HSE06 run on nitrogen vacancy near the a-Al2O3/a-Si3N4 interface, distance to interface 2 = 1.2 Å, in a-Si3N4, Si coordination number 3 (remark: one site in one model; the defect moves or rebonds away from this site) finished: total spin magnetisation in charge state 0 = 1 μ_B, minimum Si–Si distance across the vacancy (q = 0) = 2.72 angstrom, largest Hirshfeld atomic magnetic moment, on Si, in charge state 0 = 0.29 μ_B
HSE06 run on V_C near the interface in SiO2/4H-SiC model 3, with SiO2 on both polar faces, in 4H-SiC, 5.8 Å from interface 2 on the C face (000-1) facing SiO2, bonded to 4 Si (remark: one site in one model) finished: total spin magnetisation in charge state +2 = 0.00 μ_B, minimum Si–Si distance across the vacancy (q = +2) = 3.13 angstrom
HSE06 run on substitutional CH on the S site in freestanding single-layer 1T-ZrS2 (remark: such sites, shapes and spins missed their lab check) finished: total magnetic moment (spin only) in charge state +2 = 1 μ_B, total magnetic moment (spin only) in charge state +1 = 0.0 μ_B, total magnetic moment (spin only) in charge state 0 = 1 μ_B, total magnetic moment (spin only) in charge state -1 = 0.0 μ_B
HSE06 run on interstitial Si near the interface of SiO2 on Si(001) (model 3), d = 5.4 Å into Si from interface 1, 4-fold Si coordination for q = +2, 4-fold for q = -1 (remark: one site in one model; the defect moves or rebonds away from this site) finished: total spin magnetisation in charge state -1 = 1 μ_B, shortest bond distance from the Si atom, to a neighboring Si, charge state -1 = 2.292 angstrom, IAO charge on the silicon atom (q = -1) = -0.16 e, largest Hirshfeld atomic magnetic moment, on Si, in charge state -1 = 0.18 μ_B
HSE06 run on C_O-H complex near the a-HfO2/a-In3GaZn2O8 interface, depth in a-In3GaZn2O8 = 2.5 Å, relative to interface 1 (remark: one site in one model) finished: total spin magnetisation in charge state 0 = 1 μ_B, largest Hirshfeld atomic magnetic moment, on C, in charge state 0 = 0.53 μ_B
HSE06 run on interface-adjacent O vacancy for o-Hf0.5Zr0.5O2(100) on a-Al2O3, distance to interface 2 = 5.1 Å, in a-Al2O3, Al coordination number 3 (remark: one site in one model) finished: total spin magnetisation in charge state +2 = 0.00 μ_B, minimum Al–Al distance across the vacancy (q = +2) = 3.31 angstrom
HSE06 run on Si DB (back bonds: 2 Si, 1 O) + F near the HfSiO4/Si(001) interface, 0.7 Å deep in Si, interface 1, top HfSiO4/Si(001) interface (remark: one site in one model) finished: total spin magnetisation in charge state 0 = 0.00 μ_B, d(F–Si), shortest bond of the F atom, q = 0 = 1.607 angstrom, IAO charge on the fluorine atom (q = 0) = -0.54 e
HSE06 run on interstitial O near the interface of orthorhombic Hf0.5Zr0.5O2(100) on amorphous SiO2, 1.2 Å into the amorphous SiO2 from interface 1, bonded to 1 O + 1 Si at charge +2, bonded to 1 Hf + 1 Si at charge -2 (remark: one site in one model) finished: total spin magnetisation in charge state 0 = 0.00 μ_B, shortest bond distance from the O atom, to a neighboring O, charge state 0 = 1.439 angstrom, IAO charge on the oxygen atom (q = 0) = -0.45 e
HSE06 run on O vacancy near the interface of SiO2 on Si0.25Ge0.75(001) at its own lattice constant, distance to interface 1 = 1.5 Å, in a-SiO2, Si coordination number 2 (remark: one site in one model) finished: total spin magnetisation in charge state 0 = 0.00 μ_B, minimum Si–Si distance across the vacancy (q = 0) = 2.39 angstrom
HSE06-D3(BJ) on r2SCAN+rVV10 geometries run on one P atom on free-standing monolayer 1H-MoS2 with O in place of one S of the upper face, where it lands from below finished: total m_spin = 1 μ_B, theoretical zone-center energy gap in a periodic sheet of 81 atoms = 1.08 eV
HSE06 run on interstitial O near the interface of amorphous HfO2 on amorphous In2O3, 2.3 Å into the amorphous In2O3 from interface 2, bonded to 1 In + 1 O at charge +2, bonded to 3 In at charge -2 (remark: one site in one model; the defect moves or rebonds away from this site; its depth differs with its charge) finished: total spin magnetisation in charge state -1 = 1 μ_B, d(O–In), shortest bond of the O atom, q = -1 = 2.096 angstrom, IAO charge on the oxygen atom (q = -1) = -0.71 e, largest Hirshfeld atomic magnetic moment, on O, in charge state -1 = 0.57 μ_B
HSE06 run on vacant N site with O introduced at the defect near the boundary between Si2N2O and (001)-oriented Si, 0.2 angstroms inside the silicon from interface 1 (remark: one site in one model) finished: total spin magnetisation in charge state +1 = 0.00 μ_B, d(O–Si), shortest bond of the O atom, q = +1 = 1.716 angstrom, IAO charge on the oxygen atom (q = +1) = -0.80 e
HSE06 run on V_O–N complex near the a-SiO2/β-Ga2O3(-201) interface, 1.0 Å from interface 1 on the β-Ga2O3 side (remark: one site in one model) finished: total spin magnetisation in charge state 0 = 1 μ_B, d(N–Ga), shortest bond of the N atom, q = 0 = 1.878 angstrom, IAO charge on the nitrogen atom (q = 0) = -0.59 e, largest Hirshfeld atomic magnetic moment, on N, in charge state 0 = 0.80 μ_B
r2SCAN run on Ir_i in a-Si:H ([H] = 10 at.%), in the -1 charge state, mean over the most stable site of each cell (remark: a learned potential made the glass) finished: N↑ − N↓ = 0.0 μ_B
HSE06 run on Si dangling bond (backed by two O and one Si) with added S near the interface of SiO2 on Si0.75Ge0.25(110) strained to Si, depth in a-SiO2 = 1.4 Å, relative to interface 1 (remark: one site in one model; the passivant also bonds to other atoms) finished: total spin magnetisation in charge state +1 = 0.00 μ_B, d(S–Si), shortest bond of the S atom, q = +1 = 2.178 angstrom, IAO charge on the sulfur atom (q = +1) = -0.24 e
HSE06-D3(BJ) on r2SCAN+rVV10 geometries run on one N atom on free-standing graphene bearing a 21.8° tilt boundary built from pentagons and heptagons, where the atom lands (remark: bonds of the sheet break open) finished: total m_spin = 1 μ_B